1T-HfSe<sub>2</sub> (space group P-3m1, trigonal), freestanding sheet, 4-layer-thick film
functional: LDA
ionization energy: 5.67 eV

monoclinic TiW<sub>3</sub> (space group C2/m, monoclinic), (100) facet, 4.5 Å thick
functional: PET-OMAD-S (machine-learned potential)
surface energy: 3.08 J/m^2